DFT results

Crystal	Space group	Case	Theory	Remark	Theoretical band gap [eV]
orthorhombic TaNbO5	Pmc2_1	under biaxial strain of -2.25% in the (001) plane, other dimensions fixed	PBE0@PBE	doubtful: a control may not isolate what it is meant to, or may not be quite as described	5.42